DFT results

FeCoPtNi (P2/m), zinc-on-iron substitution (Zn_Fe), doped with 25% zinc by DFT-PBEsol → lattice constant a 4.353 Å, lattice constant b 2.639 Å, lattice constant c 4.397 Å, mean distance from the doped site to its 12 nearest neighbours 2.599 Å, change in volume per atom 0.542 %